Computed values

At the r²SCAN+rVV10 level, ScTiSb [I4/mmm] shows a mass density of 5.70 g cm⁻³, a ΔE vs. competing phases of 12 meV/atom, an E_coh per atom of 4.80 eV/atom and a DOS at EF of 0.55 per eV per atom.
At the r²SCAN+U level, Ti3V2O9 [C2/c] shows a MFP above which phonons contribute half of κL at 300 K from the Boltzmann transport equation with r²SCAN+U of 44.3 nm and a relative weight of four-phonon processes in the scattering of heat-conducting phonons at 300 K (r2SCAN+U Boltzmann transport) of 6.8 %.
At the perturbation theory (r²SCAN) level, BaSnS3 [Pnma] shows an ion-clamped dielectric constant passed to AMSET of 6.8.
According to r2SCAN meta-GGA, the (112) surface of CaNiIn3 [Pnma] (no spin) has a surface energy σ of 0.88 J m-2.
At the HSE06 hybrid DFT level, Cd2Sn2Sb3P [C2] shows a computed bandgap energy of 0.35 eV.
According to r2SCAN meta-GGA, the (001) Ni3Pd4 surface [C2/m] has a surface energy σ of 1.87 J m-2.
According to r²SCAN+rVV10, the (021) Cu2SiTe2Se surface [Cc] (remark: may be polar) has a surface energy σ of 0.49 J m-2.
At the r2SCAN meta-GGA level, Ra3CdO4 [R-3c] shows a computed direct band gap of 1.43 eV.
According to r²SCAN+U, HfSnO4 [Cmmm] has a relative weight of four-phonon processes in the scattering of heat-conducting phonons at 300 K (r2SCAN+U Boltzmann transport) of 3.6 % and a r2SCAN+U isotope effect P = κ_pure/κ_nat − 1 on the lattice thermal conductivity at 300 K of 1.9 %.
At the r2SCAN meta-GGA level, ZnMn2O4 [I41/amd] shows a ΔEf of -1.99 eV/atom. As measured, ZnMn2O4 (I41/amd) has a formation enthalpy of -1337 kJ/mol, or -1.9796 eV/atom (hetaerolite, 298.15 K).
At the r2SCAN meta-GGA level, Y4Si3 [I-43d] shows a width of the hyperbolic energy window of 0.00 eV, a chroma of 9, a L* value of 74, a CIELAB a* of 0.00, a CIELAB yellow-blue coordinate b* of 9 and a total solar absorptance of a smooth, flat surface of 50 %.
According to r²SCANh, Mg2HgSe3 [Cc] has a magnetic moment of 0.00 μB per atom.
According to r2SCAN meta-GGA, Ca4In2N [I41/amd] has a ΔEf of -0.80 eV/atom.
At the HSE06 hybrid DFT level, Na2CuP [Cmcm] shows a magnetic moment of 0.00 μB per atom.
According to r2SCAN meta-GGA, zinc-blende Ge0.5Si0.5 has a largest squared coupling factor of the longitudinal thickness mode of 0.0 %, a piezoelectric charge coefficient d33 along the direction of its maximum of 0.3 pC/N, a piezoelectric coefficient e33 along the direction of its maximum of 0.04 C m⁻², a maximum effective transverse piezoelectric coefficient e31,f of 0.04 C m⁻², a g33,max of 2.4 mV m/N and a maximum energy harvesting figure of merit e31,f²/ε of 0.0 GPa.
According to r2SCAN meta-GGA, ZrSi2-type titanium digermanide has an incompressibility of 116 GPa.